crystal & space group & theory & remark & heat of formation [eV atom⁻¹] \\
\hline
Ba2CaCdTi2Se8 & Pm & PET-OMat-S+D3(BJ) (machine-learned potential) & - & -1.35 \\
Ta$_{2}$MnCuPt$_{12}$ & I4/mmm & DFT-PBEsol & - & -0.52 \\
Fe5Si2Ge & I4/mmm & mBEEF & doubtful: it includes the strain energy of another functional's geometry & -0.22 \\
titanium monotelluride (TiTe) & Pnma & DFT-PBEsol & - & -0.74 \\
RbBrF2 & R-3m & DFT-r2SCAN & - & -1.92 \\
Y$_{3}$CuAg$_{2}$Al$_{3}$ & P-62m & DFT (LDA) & doubtful: it includes the strain energy of another functional's geometry & -0.48 \\
Rh$_{4}$PtGa$_{5}$ & P4/mmm & DFT (LDA) & doubtful: it includes the strain energy of another functional's geometry & -0.62 \\
BaInBi$_{4}$ & F-43m & DFT-HSE06 & - & -0.31 \\
SnGe$_{3}$Se$_{8}$ & C2 & DFT-r2SCAN & - & -0.33 \\
TiSiSb & P4/nmm & DFT-PBEsol & - & -0.57 \\
Mg$_{3}$La$_{3}$Ir$_{2}$Au & P-62m & PET-OMAD-S (machine-learned potential) & - & -0.66 \\
PbCd$_{2}$ZnSe$_{4}$ & Cm & r²SCAN+SOC & doubtful: it includes the strain energy of another functional's geometry & -0.64 \\